DFT results

Q: What does PBE0 give for InN$_2$Sc (space group P4/mmm)?
A: The computed lowest direct bandgap is 2.442 eV.